Computed values

| compound | case | theory | remark | atomic charge of Hf from Bader analysis [e] | net Bader charge of all ligands [e] | Δz of the Hf atom (positive outward) [Å] | shortest Hf-surface bond distance, d<sub>min</sub> [Å] | no. of Hf-surface bonds left |
|---|---|---|---|---|---|---|---|---|
| chlorinated monoclinic HfO2(-111), with 9.2 Cl per nm² | top Hf atom (originally bonded to 4 O and 3 Cl) carrying 1 SCH3 (the surface has 1 Cl fewer), 1.31 nm² cell | r²SCAN+rVV10 | includes the strain of a crowded layer | 2.46 | -0.53 | 2.49 | 2.06 | 3 |
| HfF4(100) | top Hf atom (originally bonded to 6 F) carrying 4 HCOO (the surface has 4 F fewer), 1.52 nm² cell | r²SCAN+rVV10 | a state may be metastable | 2.94 | -2.69 | 0.14 | 2.08 | 5 |